{"formula": "Hf2NbVN2", "sg": "Pm, No. 6", "xc": "r²SCAN", "⟨d⟩ from the Nb site to its 3 NNs [Å]": 2.182}